Compound & Space group & Case & Theory & Remark & Result \\
\hline
bare Rh(111) & - & surface Rh atom (bonded to 9 Rh, and to Cl of the adsorbate; level with the adsorbate-free surface's top heavy atom; one of 6 alike) beside reacted InCl3 (split into ClIn (on Rh) and 2 × Cl (on Rh)), coverage 1.01 per nm² & r2SCAN ΔSCF on r2SCAN+rVV10 geometries & its lab check passed, but had no case like this; other products may be lower & binding energy of the Rh 3d5/2 photoemission line (zero at the Fermi level, calibrated using one measured line) 306.90 eV; E_B(Rh 3d5/2) − E_B(substrate Rh 3d5/2) -0.32 eV; initial-state part of BE(Rh 3d5/2) − BE(substrate Rh 3d5/2) -0.37 eV; final-state relaxation term in BE(Rh 3d5/2) − BE(substrate Rh 3d5/2) 0.05 eV \\
non-crystalline In–Ga–Zn oxide with [In]:[Ga]:[Zn] = 4:2:3 & - & O atom (bonded to 2 In and 2 Zn at 1.92 to 2.53 Å), quenched sample no. 4, free of defects & HSE06 on r2SCAN geometries & such values missed their lab check; a learned potential made the glass & ¹⁷O quadrupolar coupling constant C_Q 3.58 MHz \\
aluminum–ligand bond scission Al(N(CH₃)₂)F₂* → AlF₂* + N(CH₃)₂* on Al/Ir-terminated IrAl(110) & - & - & r2SCAN+rVV10//rev-vdW-DF2 & the same calculation in rev-vdW-DF2 missed its lab check & barrier height from the adsorbed reactant to the transition state 0.91 eV; transition-state energy relative to the gas-phase reactant -1.99 eV \\
3C-silicon carbide & F4̄3m & B_C center, 3C polytype, charge +1, spin 1, about C3v symmetry, nucleus: C with 4 Si at 1.86 to 1.89 Å, 3.17 Å from the atom with the most spin, mean of 3 alike & HSE06 & the ground state is unsure & ¹³C isotropic hyperfine parameter a_iso 0.83 MHz; dipolar part of the ¹³C hyperfine interaction, (A∥ − A_iso)/2 1.80 MHz; net unpaired spin inside the atomic Voronoi polyhedron 0.028 electrons; net s-electron spin within the atom's projector augmented-wave sphere 0.001 electrons; p-orbital spin population in the atom's PAW sphere 0.017 electrons \\
gaseous Ir(EtCp)(C2H4)2⁻ & - & doublet, anion of: (ethylcyclopentadienyl)bis(ethylene)iridium & ωB97X-D3(BJ) & the ion is at best metastable & lowest Hirshfeld spin population on one ethylene ligand 0.09; highest Hirshfeld spin population on one ethylene ligand 0.10 \\
V_O centre in the near-interface region of the SiO₂/4H-SiC(11̄00) system & - & z = 4.6 Å into a-SiO₂ (z = 0 at interface 2), bonding neighbors: 2 Si & HSE06 & one site in one model; shallow levels aren't counted & stable charge state q at E_F = E_V (4H-SiC) 2 e; stable charge state at the CBM of 4H-SiC 0.00 e \\
monoclinic ZrO₂, space group P21/c, doped with beryllium (3.12% of cation sites) and containing 1.56% compensating oxygen vacancies & - & ε_xx = ε_yy = +2% referred to the polar phase's (111) plane, this phase's own lowest-energy orientation, one SQS realization, Zr₃₁BeO₆₃ & PBEsol & not checked against measurements & average low-frequency dielectric constant at constant strain 22.1; static ε_zz at fixed strain, z along the film normal, the long axis at about 55° and the twofold axis at about 55° to z, and z within the obtuse angle 22.0; ε_∞ (mean) 5.39; lowest principal low-frequency permittivity at constant strain, electronic plus ionic 19.1; intermediate principal static dielectric constant (strain-clamped) 23.1; highest principal static k value at fixed strain 24.0 \\
ferroelectric orthorhombic hafnium oxide & - & B_O center, 4a site coordinated by 3 Hf and 1 O, average neighbour distance 2.21 Å, with elemental reservoirs & HSE06 & an unsure finite-size correction; not checked against measurements & formation energy with the Fermi level at midgap 5.64 eV; defect charge state q (E_F at midgap) 5 e; formation energy E_f of the defect with charge +5 for a Fermi level at the top of the valence band -9.54 eV \\
Cu & Fm-3m & Re on Cu's site at the top of the slip by 1/6[11-2] on (111) & RPBE on r2SCAN geometries & not checked against measurements & E_seg at the site nearest the fault plane, negative for binding 0.048 eV; E_seg at the most stable site near the fault, negative for binding -0.007 eV \\
gaseous CN & - & name: cyano radical & ωB97X-D3(BJ) & - & carbon–nitrogen distance 1.161 angstrom \\
C2/m β-Ga₂O₃ with 8.33% Nb-for-Ga substitution (3.2×10²¹ dopants per cm³) & - & periodic neutral impurity centers of C_1h symmetry, 6 O in the first coordination shell, pristine r2SCAN lattice vectors, non-SOC calculation & r²SCAN & not checked against measurements; dopant states pin the Fermi level, so the carrier count is an estimate & mean energy of the lowest majority-spin Nb d level in the conduction band (above the valence band edge) 3.40 eV; bottom of the lowest majority-spin Nb d level in the conduction band (above the valence band edge) 3.21 eV; top of the lowest majority-spin Nb d level in the conduction band (above the valence band edge) 3.52 eV; occupancy of the lowest majority-spin Nb d resonance in the conduction band 100 %; share on Nb of the lowest majority-spin Nb d level in the conduction band 81 % \\
the reaction Al(CH3)3* → Al(CH3)2* + CH3* on Al/Ni-terminated NiAl(110) precovered with 8.5 CO per nm² & - & 0.94 nm² cell & RPBE//rev-vdW-DF2 & it may split as it lands; the barrier may be far too high, as the top wasn't joined to the reactant; no saddle, as the path falls straight to the products; the reactant is unbound in this method, so this means little & E_a along the proposed path (from the adsorbed reactant) 1.33 eV \\